When atomic F on ferromagnetic Co(0001) facets (the most weakly bound atom of an adsorbed layer of 10.5 F atoms/nm² (5 per cell), with the others left on the surface, most stable site) is calculated with rev-vdW-DF2 (remark: metastable, as a structure with another adatom moved lies lower), the height of F above the clean surface's top atoms is 1.51 Å, the distance from F to the nearest Co is 1.99 Å, the distance from F to the nearest other F of the layer is 2.60 Å, the Bader charge of F is -0.62 e and the change in the slab's magnetic moment is 2.1 μB.